Computed values

Pd3Te2 (palladium telluride) [R32, rhombohedral], (0001) surface, thickness t = 5.3 Å / SG4 / mean density of states in a window of roughly ±0.2 eV centred on EF: 0.802 states/eV per atom